Formula & Symmetry & Case & Method & Remark & Result \\
\hline
pristine Ru(0001) & - & ordered monolayer of the sulfonic acid C6H6O3S (R-SO3H → RSO3* + ½ H2, R = phenyl), molecular coverage 3.17 nm⁻², 1 per periodic cell & rev-vdW-DF2 & this kind of calculation missed its lab check & SAM thickness (uncoated surface's top atom to molecules' top atom, H atoms excluded) 7.1 Å \\
α-Al₂O₃(0001) (hydroxylated, bridging OH: 15.3 nm⁻²) & - & band of the wag of CH2 bonded to two C (one mode per cell) at the reacting site after the step Ru(chd)(CO)3 → Ru(chd)(CO)2* + CO (chd = 1,3-cyclohexadiene), 1.4 nm² surface cell & DFT (PBEsol) & not checked against measurements; the product may have lower forms & IIR per cell (E ⊥ surface) 0.2 km/mol \\
ligand exchange [Hf(OH)₄(H₂O)₂] + C₆H₉NO₆ → [Hf(C₆H₆NO₆)(OH)(H₂O)₃] + 2 H₂O in water & - & ligand, in any protonation state: nitrilotriacetate & ωB97M-V/SMD//B3LYP-D4 with no outer waters & not checked against measurements, and ωB97M-V/SMD's mean absolute error on binding constants is 9.3 log units & logarithmic equilibrium constant log K at 25 °C 22.2; ΔG° of reaction at 25 °C -126.7 kJ mol⁻¹ \\
a free-standing (101) film of 8 cation layers cut from polar orthorhombic (Pca21) ZrO2 & - & polar axis c, with 1 × (O added as a peroxide) on each face per 37 Å² cell & r²SCAN on r²SCAN+rVV10 geometries & not checked against measurements; includes the effect of the field from its faces' net charge; the bare film is only metastable; it may have no barrier to the lower form; only metastable & adsorption energy per O atom as peroxide, relative to the bare film and O₂ (negative if favorable) -0.020 eV \\
amorphous Na2Si2O5 & - & one H2O molecule, at one cell's bottleneck, in a ring of 4 Na, 2 Si and 6 O atoms, centred 0.4 Å from the nearest atom of the undisturbed glass, closest contact H to O 1.60 Å, at the transition state & r²SCAN+rVV10 & a learned potential made the glass; bonds of the glass change; for the intact gas, which may also react with the glass; a lower path may be missing & harmonic vibrational frequency of the guest's 7th highest mode with the glass atoms frozen 390 cm^-1; harmonic vibrational frequency of the guest's 8th highest mode with the glass atoms frozen 270 cm^-1 \\
polar orthorhombic (Pca21) Hf0.5Zr0.5O2 with Zn on 3.12% of the cation sites and compensating vacancies on 1.56% of the O sites & - & (111) film at -2% biaxial strain, one quasi-random Zr16Hf15ZnO63 cell, uniform polarization reversal through the tetragonal structure & r²SCAN+rVV10 & the tetragonal structure is distorted & VTS per cation 33.18 Å^3; computed band gap Eg (at the transition state) 4.23 eV \\
initially bare CoSi2(111), ending in a Si-Co-Si trilayer, after adsorbing 3.6 Cl per nm² & - & reaction Cl(g) → Cl(surface), 1.10 nm² cell & RPBE//r²SCAN+rVV10 & not checked against measurements & coverage-averaged reaction energy, 0 → this coverage -2.84 eV \\
oxidation of GeH₂(SiH₃)-SiH₃ (cluster representation of SiGe) at its Ge–Si bond by the aqueous H₂O₂/H₃O⁺ system & - & +3 explicit H2O, [preassociated etchant] = 1 M, one-step oxidation & ωB97M-V/SMD//B3LYP-D4 & this method missed its lab check; the change with temperature is unreliable; ωB97M-V's barriers for Ge and SiGe are far above those from measured etch rates & Gibbs free energy barrier at 80 °C (largest rise from the reactants or any preceding minimum) 140.6 kJ mol⁻¹; log10 of the per-bond transition state theory rate in s⁻¹ at 80 °C with 1 M preformed etchant complex -7.9 \\
ordered Hf₀.₅Zr₀.₅O₂ & Pc, #7 & substitutional N impurity at the O site, O site, CN = 2 Hf + 1 Zr, ⟨d⟩ = 2.11 Å, M = 1 μB (q = +2) and 0 μB (q = +1), metastable geometry for q = +2 & HISS & such values missed their lab check & energy released on relaxing charge state +2 from the equilibrium geometry of charge state +1 to its own 1.47 eV; electron–phonon coupling strength (Huang–Rhys factor) in charge state +2, from the geometry of charge state +1 38; 1D effective phonon energy ħΩ, charge +2, +2/+1 CCD 34 meV; energy released on relaxing charge state +1 from the equilibrium geometry of charge state +2 to its own 1.50 eV; electron–phonon coupling strength (Huang–Rhys factor) in charge state +1, from the geometry of charge state +2 37; 1D effective phonon energy ħΩ, charge +1, +2/+1 CCD 36 meV \\
H/Si₀.₅Ge₀.₅(100)-(2×1) at a coverage of one H on each dimer atom & - & etch step (*Ge)2(*SiH)Ge• + CH3F(g) → (*Ge)2(*SiH)GeF + CH3(g) (the dangling bond taking F from CH3F), cell area 1.22 nm² & transition-state theory on RPBE//r²SCAN+rVV10 & r2SCAN+rVV10 missed its lab check on barriers; one random arrangement of the alloy; semilocal DFT tends to lower or remove radicals' barriers & common logarithm of the rate in s⁻¹ per empty site for crossing the barrier from the gas at 1 Torr and 25 °C -11.8; common logarithm of the rate in s⁻¹ per empty site for crossing the barrier from the gas at 1 Torr and 250 °C -4.9; common logarithm of the rate in s⁻¹ per empty site for crossing the barrier from the gas at 1 Torr and 600 °C -0.9 \\
breaking of the Si-O bond in a cluster model of SiO₂, Si(OSiH₃)₂F-OSiH₃, by H₃PO₄ with H₃O⁺ participation in the aqueous phase & - & 3 additional explicit water molecules, 1 M preassociated etchant, associative pathway & ωB97M-V/C-PCM//B3LYP-D4 & this method missed its lab check & reactant-complex free energy at 25 °C, referenced to the free reactants 37.7 kJ mol⁻¹; relative Gibbs energy of TS1 (Si-O formation, 25 °C, separated reactants taken as zero) 77.0 kJ mol⁻¹; ΔG of the first intermediate (adduct) vs. separated reactants at 25 °C 75.1 kJ mol⁻¹; ΔG of TS2 vs. separated reactants (H transfer, 25 °C) 69.9 kJ mol⁻¹; ΔG‡ for Si-O bond cleavage via TS3 measured from the separated reactants at 25 °C 80.3 kJ mol⁻¹ \\
TiCl₄ adsorbate on Al-terminated Al₃Ti(110) bearing 10.0 Cl atoms nm⁻² & - & supercell area of 1.4 nm² & r²SCAN+rVV10//rev-vdW-DF2 & the same calculation in rev-vdW-DF2 missed its lab check on clean surfaces; the surface itself rearranges; an adsorbed state may be short-lived; the layer has a lower arrangement that the search missed; may include a further rebuilding of the surface & ΔE_ads (negative for stable adsorption) -0.41 eV \\
product complex for the gas-phase silylation reaction InCl₃ + Si₂Cl₆ → In(SiCl₃)Cl₂ + SiCl₄ & - & singlet spin state & PW6B95-D3(BJ)//ωB97X-D3(BJ) & not checked against measurements & 298 K enthalpy referenced to the isolated reactants -53.8 kJ mol⁻¹ \\
alpha-Ga2O3 & R-3c & Re on Ga's site & DD-RSH-CAM & a further charge may be stable & max. stable charge state q 4 e; lowest stable net charge 0.00 e \\
InGaZnO₄:P (R3m, 11.1% substitution on the Ga site, [P] = 1.4×10²¹ cm⁻³) & - & crystalline, separate Ga and Zn layers, periodic dopants (q = 0, site sym. m), undoped r2SCAN cell, w/o SOC & DFT (r2SCAN) & not checked against measurements; another form is close in energy, and other methods may prefer it & n/ND 2 \\
parallel-stacked WSi₂N₄ bilayer at the 50% point between AbBcBbA BcCaCcB and AbBcBbA CaAbAaC & - & -2% in-plane biaxial strain, sites labeled bottom to top, uppercase for anions and lowercase for cations & rev-vdW-DF2 & not checked against measurements & total energy relative to AbBcBbA BcCaCcB stacking 9.84 meV per unit cell; interlayer spacing d (between the facing atomic planes) 3.073 Å \\
C-type yttrium sesquioxide & - & substitutional Ge impurity at the Y site paired with a substitutional Si impurity at the Y site, lowest formation energy configuration for each q & hybrid DFT (HSE06) & not checked against measurements & relaxation volume in charge state 0 -8.0 Å^3; minimum dE_f/dε over defect orientations for biaxial tensile strain in the (001) plane, charge state 0 32 meV/%; upper bound over defect orientations of the formation energy change per unit tensile biaxial strain in the (001) plane, defect charge 0 104 meV/%; lowest slope of formation energy vs. tensile strain among defect orientations, uniaxial stress along [110], charge 0 2 meV/%; dE_f/dε for uniaxial stress ∥ [110] (ε > 0 in tension, q = 0, max. over orientations) 66 meV/% \\
CHCH(CH)O(a) → CHCHO(a) + CH(a) on the rhodium (100) surface & - & - & harmonic transition-state theory on optB88-vdW//rev-vdW-DF2 & the same calculation in rev-vdW-DF2 missed its lab check on barriers & base-10 logarithm of the forward reaction rate constant in s⁻¹ at 200 °C 8.6; base-10 logarithm of the forward reaction rate constant in s⁻¹ at 300 °C 9.5; base-10 logarithm of the forward reaction rate constant in s⁻¹ at 400 °C 10.1; log10 of the reverse rate constant in s⁻¹ at 300 °C, per site at unit coverages -4.9 \\
Co(tmeda)Cl₂/HCOOH thermal ALD of Co on Co(0001) & - & doses: 10 Pa for 2 s then 100 Pa for 10 s, with 5 s purges, tmeda: tetramethylethylenediamine & a mean-field microkinetic model on optB88-vdW//rev-vdW-DF2 (worse than guessing on published processes) & this model missed its lab check; the model has no sink for the precursor's carbon, so any that stays limits growth; no growth of Co; that may be false, as this functional puts deposition too far uphill & net Co loading per cycle at T = 200 °C 0.011 atoms/nm²; net Co loading per cycle at T = 300 °C 0.10 atoms/nm² \\
amorphous In-Ga oxide (In:Ga = 1:1) & - & Ga atom (bonded to 4 O; 3.84 Å from the defect) at interstitial H (charge +1; as a hydroxyl; nearest metals In at 2.5 Å, Ga at 2.7 Å, In at 2.7 Å, In at 2.8 Å and Ga at 2.9 Å) & DFT (r2SCAN) & such values missed their lab check; a learned potential made the glass & nuclear quadrupole coupling constant C_Q of ⁷¹Ga -16.7 MHz; asymmetry parameter η of the electric field gradient tensor 0.81 \\
the gas-phase protolysis SiCl(CH3)3 + PH3 → CH3Si(CH3)2PH2 + HCl & - & - & transition-state theory with Eckart tunneling on PW6B95-D3(BJ)//ωB97X-D3(BJ) & the same calculation in ωB97M-V missed its lab check on rates & common logarithm of the high-pressure limiting rate coefficient in cm³ molecule⁻¹ s⁻¹ at 100 °C -34.2; common logarithm of the high-pressure limiting rate coefficient in cm³ molecule⁻¹ s⁻¹ at 200 °C -29.7; common logarithm of the high-pressure limiting rate coefficient in cm³ molecule⁻¹ s⁻¹ at 300 °C -26.8; common logarithm of the high-pressure limiting rate coefficient in cm³ molecule⁻¹ s⁻¹ at 400 °C -24.7 \\
aluminum (110) (clean starting surface, added oxygen coverage 1.1 nm⁻²) & - & recoil ejection of AlO from the surface, recoil of 6.105 eV along the outward normal given to the entire AlO group with the ligands it shares with neighbours, 6 Al–Al and 2 O–Al bonds to the surface, Al 0.43 Å beneath the top atom, cell area 0.90 nm², 0 K, one trajectory, leaving fragment counted as the kicked atoms and ligands that stayed on, excluding any that detached & r²SCAN molecular dynamics & - & departing fragment's kinetic energy normal to the surface at 9.97 fs 5.28 eV; departing fragment's kinetic energy normal to the surface at 20.9 fs 3.95 eV; departing fragment's kinetic energy normal to the surface at 34.32 fs 2.72 eV; departing fragment's kinetic energy normal to the surface at 50.14 fs 2.41 eV; departing fragment's kinetic energy normal to the surface at 64.28 fs 2.65 eV; departing fragment's kinetic energy normal to the surface at 80.74 fs 1.37 eV \\
α-quartz silicon(IV) oxide & - & substitutional Ga impurity at the Si site paired with Cu in an interstitial position, charge +1, spin 1/2, about C1 symmetry, nucleus: Ga with 4 O at 1.74 to 1.91 Å, part of the defect, 2.8 Å from the atom with the most spin & hybrid DFT (HSE06) & the isotropic part lacks core polarization & smallest-magnitude principal value of the ⁶⁹Ga hyperfine tensor -10.8 MHz; intermediate-magnitude principal value of the ⁶⁹Ga hyperfine tensor -12.2 MHz; ⁶⁹Ga principal hyperfine coupling constant (largest in magnitude) -12.5 MHz \\
argutite (germanium(IV) oxide) & - & O vacancy paired with an O vacancy, charge +1, spin 1/2, about C2h symmetry, nucleus: O with 3 Ge at 1.87 to 1.92 Å, 4.45 Å from the atom with the most spin, mean of 2 alike & r²SCAN on HSE06 geometries & - & CQ(¹⁷O) 7.80 MHz; Voronoi spin population of the atom 0.003 electrons \\